Compound, Space group, System, Theory, Result
Ge3N4, I-43d, -, MACE-MPA-0 (machine-learned potential), volume per atom 11.8 Å³ per atom
Au₃In₃N₂Sb₂, P4mm, at 1 GPa, DFT (PBEsol), DOS near EF (about ±0.2 eV) 0.414 states/eV per atom